r2SCAN with HSE06 band edges predicts that the point defect Li_Sr in monoclinic SrSc2F8 [C2/m] (remark: further charges may be stable) has a number of unpaired electrons in the 0 charge state of 1 and a number of unpaired electrons in the -1 charge state of 0.00.

DFT-r2SCAN predicts that a (001) slab of tetragonal AgZn2InS4 [I-42m] (top layer a half layer of Zn, then 2 S) has an isotropic surface stress f (tensile positive) of -0.4 N/m.

DD-RSH-CAM gives the point defect Nb_Zr in cubic Sr6ZrO8 [Fm-3m] an E(+/0) - E_VBM of 5.36 eV, an E_CBM - E(+/0) of 1.56 eV, an E(0/-) - E_VBM of 6.17 eV, an E_CBM - E(0/-) of 0.75 eV, an E(-/2-) - E_VBM of 6.59 eV and an E_CBM - E(-/2-) of 0.33 eV.

r2SCAN with HSE06 band edges gives the point defect O_F in rhombohedral CaSnF6 [R-3] a number of unpaired electrons in the +2 charge state of 1, a number of unpaired electrons in the +1 charge state of 2, a number of unpaired electrons in the 0 charge state of 1 and a number of unpaired electrons in the -1 charge state of 0.00.